Calculated properties

With r²SCAN+U, we obtain for CrNbVO6 (P42nm) an electrons per atom (filled shells, O 2p) of 4.9 and a band centre from the valence band top (filled shells, O 2p) of -3.65 eV.
With DFT (r2SCAN), we obtain for Y2Pd4AlSn (P-3m1) a plasma frequency of 5.09 eV, a rms Fermi velocity of 5.77 ×10⁵ m/s, a resistivity times mean free path of 11.9 ×10⁻¹⁶ Ω m², a lowest plasma frequency of 3.51 eV, a highest plasma frequency of 5.72 eV and a resistivity times mean free path along best axis of 9.81 ×10⁻¹⁶ Ω m².
With r²SCAN+U, we obtain for Na4NiPd3O8 (C2/m) a distance to the next valence band of its spin of 0.03 eV.
With r²SCAN+rVV10 shifted to the HSE06 gap, we obtain for RbAcSeS (R3m) a refractive index at 589 nm (across c) of 2.23 and a refractive index at 589 nm (along c) of 2.14.
With r²SCAN+rVV10 shifted to the HSE06 gap, we obtain for TlAsO2 (Cc) an onset of direct absorption at 1 per μm of 3.54 eV, a theoretical onset above band gap of 0.37 eV, an onset of direct absorption at 10 per μm of 3.91 eV, a direct absorption at 589 nm of 0.00 per μm and an efficiency of an ideal solar cell 0.5 μm thick by direct absorption of 1.0 %.
With DFT (r2SCAN), we obtain for Ti2Ni3In2 (R-3m) a mean Bader charge (Ti) of 1.37 e, a mean Bader charge (Ni) of -0.95 e and a mean Bader charge (In) of 0.06 e.
Calculations on NaNdS2 (R-3m) with DFT (r2SCAN) yield a quadrupole coupling size (S) of 0.080 MHz and a highest NQR line (S) of 0.040 MHz.
Calculations on KTaSe3 (P63mc) with r²SCAN+rVV10 yield a nearest neighbours (Ta–Se) of 2.46 Å and a nearest neighbours (K–Se) of 3.62 Å.
Calculations on Sr2SiSe4 (Pnma) with r²SCAN+rVV10 shifted to the HSE06 gap yield an onset of direct absorption at 1 per μm of 3.78 eV, a theoretical onset above band gap of 0.34 eV, an onset of direct absorption at 10 per μm of 4.13 eV, a direct absorption at 589 nm of 0.00 per μm and an efficiency of an ideal solar cell 0.5 μm thick by direct absorption of 0.7 %.
With DFT (r2SCAN), we obtain for TaIrAu (Imm2) a width of hyperbolic range of 0.18 eV and a mean interband ε2 from 800 to 2500 nm of 18.
Calculations on CaSn2As2 (R-3m) with r²SCAN+rVV10 yield a field gradient Vzz (As) of -5.20 ×10²¹ V/m², a field gradient's asymmetry (As) of 0.00, a quadrupole coupling size (As) of 39.1 MHz and a highest NQR line (As) of 19.5 MHz.
With r²SCAN+U+rVV10, we obtain for CsPb2MnBr8 (P-1) a states at the Fermi level per eV per atom of its element (Pb 6s) of 0.003, a states at the Fermi level per eV per atom of its element (Pb 6p) of 0.004, a states at the Fermi level per eV per atom of its element (Mn 3d) of 0.42 and a states at the Fermi level per eV per atom of its element (Br 4p) of 0.20.
Calculations on CaPdGa (Pnma) with DFT (r2SCAN) yield an electrons per atom (filled shells, Pd 4d) of 9.4, a band centre from the Fermi level (filled shells, Pd 4d) of -3.25 eV, an electrons per atom (filled shells, Ga 4s) of 1.4, a band centre from the Fermi level (filled shells, Ga 4s) of -6.27 eV, an electrons per atom (filled shells, Ga 4p) of 2.5 and a band centre from the Fermi level (filled shells, Ga 4p) of -2.34 eV.
With DFT (r2SCAN), we obtain for Cu2U3S7 (P6_3) an other spins edge below the valence band top of 0.21 eV and an other spins edge above the conduction band bottom of 0.68 eV.
Calculations on Magnéli phase Ti6O11 (P-1) with r²SCAN+U yield a shear modulus of 93.8 GPa, a Young's modulus of 243 GPa, a Poisson ratio of 0.30, a density of 4.25 g/cm³, a hydrostatic bulk modulus of 197 GPa and a universal anisotropy index of 0.32.
With hybrid DFT (HSE06), we obtain for C16H6O10Ti2 (I4_122) a theoretical least direct gap of 3.43 eV and a theoretical band gap with spin-orbit coupling of 3.43 eV.